Computed values

A B atom (bonded to 3 F, and to N of the surface) of intact adsorbed BF3 on clean GaN(101̄0) slab (coverage 1.01 per nm²) was studied in r2SCAN+rVV10 (remark: partly dissociated, with a bond stretched by over 18%), where its shortest B–F bond equals 1.36 Å, its d_max(B–F) equals 1.56 Å, its d(B–N_surf) equals 1.55 Å and its perpendicular height above the outermost heavy atom of the adsorbate-free substrate equals 1.5 Å.

Within r2SCAN+rVV10, a B atom (bonded to 3 F, and to F of the surface) of intact adsorbed BF3 on fluorinated monoclinic HfO2(-111), with 18.3 F per nm² (coverage 0.76 per nm²) (remark: the surface is metastable, as it has a lower form; a bond of the surface opens) is found to have a shortest B–F bond of 1.32 Å, a d_max(B–F) of 1.47 Å, a d(B–F_surf) of 1.57 Å and a perpendicular height above the outermost heavy atom of the adsorbate-free substrate of 0.7 Å.